orthorhombic MoTiNbN3 in Amm2 | optB88-vdW | density of states within about 0.2 eV of the Fermi level: 0.124 states/eV per atom
rhombohedral SnBi2CoO6 in R3 | SevenNet-0 (machine-learned potential) | lowest optical phonon at the zone centre (negative if imaginary): 74.50 cm⁻¹
hexagonal RbMgF3 in P63/mmc | PBE0@PBE | calculated smallest direct gap: 10.05 eV
orthorhombic ZnCd2MgSe4 in Amm2, uniaxially strained by -3.6% along [100], zero transverse strain | HSE06@PBE | calculated smallest direct gap: 1.961 eV